Computed values

When the (111) surface of Fe8NiPd3 (P4/mmm) is calculated with r²SCAN, the surface energy per unit area is 2.1 J/m^2. When a Ba2CrOsO6(110) slab (#225) is calculated with r²SCAN, the surface energy per unit area is 1.4 J/m^2. When a La2O2Te(105) slab (#139) is calculated with r²SCAN, the surface energy per unit area is 0.8 J/m^2. We ran r2SCAN+rVV10 on a Sc4Te4Se(31-2) slab (#12) and found that its surface energy per unit area is 0.5 J/m^2. We ran r²SCAN on a TaW2GeSi5(131) slab (#5) and found that its surface energy per unit area is 1.9 J/m^2. When the (211) surface of RbGe (P-43n) is calculated with r2SCAN+rVV10 (remark: may be polar), the surface energy per unit area is 0.4 J/m^2. We ran r²SCAN on the (11-20) surface of PbGa2Al3TaO11 (P63mc) and found that its surface energy per unit area is 1.4 J/m^2. When a PtBe4Al(100) slab (#216) is calculated with r²SCAN, the surface energy per unit area is 1.7 J/m^2. We ran r²SCAN on a ZnHfN2(10-13) slab (#156) (remark: may be polar) and found that its surface energy per unit area is 1.8 J/m^2. When the (011) surface of (BF3)(SOClF)(CF4)2 (P1) is calculated with r2SCAN+D4, the surface energy per unit area is 0.1 J/m^2. When the (111) surface of Ta3NbTc4 (Im-3m) is calculated with r²SCAN, the surface energy per unit area is 3.5 J/m^2. When a Na4YSb3Se8(10-14) slab (#166) is calculated with r²SCAN, the surface energy per unit area is 0.3 J/m^2. When a NiSiO3(010) slab (#15) is calculated with r2SCAN+U, the surface energy per unit area is 1.2 J/m^2. When a SiS2(110) slab (#98) is calculated with r²SCAN (remark: may be polar), the surface energy per unit area is 0.4 J/m^2. When a Tm5S7(10-2) slab (#12) is calculated with r2SCAN+rVV10, the surface energy per unit area is 0.8 J/m^2. When an Au2SnS2(10-1) slab (#14) is calculated with r²SCAN, the surface energy per unit area is 0.1 J/m^2. When the (001) surface of (NO)(PF6) (P21) is calculated with r2SCAN+rVV10, the surface energy per unit area is 0.1 J/m^2. When a Sn8Si4TeSe5S10(10-1) slab (#1) is calculated with r2SCAN+rVV10, the surface energy per unit area is 0.3 J/m^2. We ran r²SCAN on the (0001) surface of LaGa2 (P6/mmm) and found that its surface energy per unit area is 1.4 J/m^2. When a SeCl2(001) slab (#19) is calculated with r2SCAN+D4, the surface energy per unit area is 0.1 J/m^2. We ran r2SCAN+rVV10 on a Be2TeSe(210) slab (#33) and found that its surface energy per unit area is 0.6 J/m^2. When a ZrNb2SnH6(105) slab (#139) is calculated with r²SCAN, the surface energy per unit area is 1.0 J/m^2. When a Fe3O2(O2)3(10-14) slab (#166) is calculated with r²SCAN, the surface energy per unit area is 0.5 J/m^2. We ran r²SCAN on an InAlO3(100) slab (#62) and found that its surface energy per unit area is 0.7 J/m^2.